First-principles data

| crystal | space group | case | theory | computed band gap [eV] |
|---|---|---|---|---|
| NaLiC2 | C2/c, monoclinic | (001)-plane biaxial strain: +1.5% | PBE0@PBE | 5.50 |